Simulation summary

We ran PET-MAD-S 1.6+D3(BJ) (machine-learned potential) on CdSnO3 [R32] (+2.25% uniaxial strain along [1-100]) and found that its cell volume per atom is 12.9 Å³/atom.